Simulation summary

| compound | symmetry | functional | double refraction | refractive index n |
|---|---|---|---|---|
| Mg3Se2S | Cc, No. 9 | HSE06, of the electrons alone, at long wavelengths | 0.001 | 2.024 |